Compound, Symmetry, System, Method, Remark, Result
"bare Si0.5Ge0.5(100), with buckled dimers (p(2×2))", -, "reaction GeCl4 → GeCl3* + Cl*, 1.22 nm² cell", r²SCAN+rVV10, one random arrangement of the alloy, Ge-Ge separation at the saddle point (bond formed in the reaction) 3.47 Å; dTS(Cl–Si) of the bond formed in the reaction 2.43 Å; dTS(Ge–Cl) of the bond cleaved in the reaction 2.24 Å; lower bound on the saddle-point imaginary frequency 87 cm^-1; zero-point correction to the activation energy measured from the separated reactants 0.00 eV
amorphous Si3N4 with 4.3 NH2 and 4.3 NH per nm², -, "reaction [CH3O3S]* + MoCl5 → Cl* + [CH3O3S]MoCl4 at a full inhibitor layer of methanesulfonic acid (bound by MeSO3H + NH2* → CH3SO3* + NH3; 3.4 per nm²), less one molecule per cell,, 1.16 nm² cell, gas at 10 Pa", transition-state theory on rev-vdW-DF2//r²SCAN+rVV10, "not checked against measurements; from a constrained structure, not a true saddle; its edge-sharing tetrahedra may be unusually reactive; one patch of a glass that a learned potential made; the slab has a lower form; with estimated vibrations", log10 of the rate constant from the adsorbed state in s⁻¹ at 400 °C -8.8
clean Cu(111) surface, -, "reaction RuO4 → RuO4* (between the inhibitors) at a full inhibitor layer of butanoic acid (bound by nPrCOOH → C4H7O2* + ½ H2; 6.1 per nm²), less one molecule per cell,, 1.48 nm² supercell, gas pressure 10 Pa", transition-state theory on optB88-vdW//r²SCAN+rVV10, "not checked against measurements; from a constrained structure, not a true saddle; the adsorbed precursor is ionized, so this holds only at about one per cell; the inhibitors move aside, over an unknown barrier; the top may be a constrained point on the way into the layer; with estimated vibrations", "log10 of the net turnover frequency in s⁻¹ at 150 °C, neglecting competing reactions 4.3; log10 of the net turnover frequency in s⁻¹ at 250 °C, neglecting competing reactions 4.2; log10 of the net turnover frequency in s⁻¹ at 350 °C, neglecting competing reactions 4.0"
InGaZnO₄, P2/m, "nitrogen-vacancy pair (NO–VO), cation-ordered structure, O site coordinated by 2 Ga + 2 Zn (mean distance 1.99 Å) and O site coordinated by 2 Ga + 2 Zn (mean distance 1.99 Å), total magnetic moment 1 μB for q = +2 and 0 μB for q = +1, metastable configuration at q = +2", r²SCAN + one-dimensional multiphonon theory with HSE06 coupling, "the pair isn't bound at some charges; one charge would lose its carrier to a band; other routes probably dominate; depends on where the coupling is taken; such values missed their lab check badly, and real capture can be far faster", "electron trapping cross-section at 300 K, direct multiphonon mechanism, trap charge +2 before capture 4.4e-22 cm²"
hexagonal GaN, -, "interstitial rhodium (Rhᵢ), overall spin moment 2 μB when the defect charge is +1, 1 μB when it is 0", HISS + one-dimensional multiphonon theory with HSE06 coupling, "one vibration describes it poorly; other routes probably dominate; such values missed their lab check badly, and real capture can be far faster", "electron trapping cross-section at 300 K, direct multiphonon mechanism, trap charge +1 before capture 7.2e-14 cm²"
clean Si(001)-2x1, -, "reaction SiH3CH3(g) → SiH2CH3* + H* (dissociative adsorption; SiH2CH3 goes to the P atom and H to the Si atom) at the two atoms of one dimer (bare Si and bare P), lateral cell area of 2.36 nm²", rev-vdW-DF2//r²SCAN+rVV10, not checked against measurements, "adsorption energy prior to reaction, negative for binding -0.31 eV; ΔE_rxn from the separated reactants to the product -1.58 eV"
bare W(110) surface, -, "ordered monolayer of the phosphonic acid C10H6F17O3P (R-PO(OH)2 → RPO3* + H2, R = 1H,1H,2H,2H-perfluorodecyl), coverage 2.36 molecules nm⁻², 1 per surface cell", BEEF-vdW on rev-vdW-DF2 geometries, not checked against measurements, energy of reaction per attached molecule starting from the unfunctionalised substrate and the gas (negative if downhill) -3.71 eV; bare-surface work function Φ0 5.05 eV
amorphous In2O3, -, "O atom (bonded to 4 In at 2.11 to 2.30 Å) (the higher in coupling of 2 such), defect-free, quenched sample 3", r²SCAN with semicore states, such values missed their lab check; a learned potential made the glass, ¹⁷O quadrupolar coupling constant C_Q 2.27 MHz